First-principles data

Calculations on GeSnO3 in Amm2 with PBEsol yield a volume of 13 Å³/atom.

Calculations on BaYCu2O5 in P4/mmm (biaxially strained by -2.25% in the (001) plane) with PBE yield a density of states within about 0.2 eV of the Fermi level of 0.512 states/eV per atom and a mean in-plane stress, positive in tension of -7.415 GPa.

With PBE, we obtain for ZrMoIr2Si2 in Pmc2_1 (under an applied pressure of 8 GPa) a density of states within about 0.4 eV of the Fermi level of 0.487 states/eV per atom.

Calculations on W6RhPt in P4/mmm (+2% biaxial strain in the (001) plane, other dimensions held) with r2SCAN yield a mean distance to the nearest neighbour of 2.824 Å, a shortest distance from W to its first shell of neighbours of 2.819 Å and a longest distance from W to its first shell of neighbours of 2.856 Å.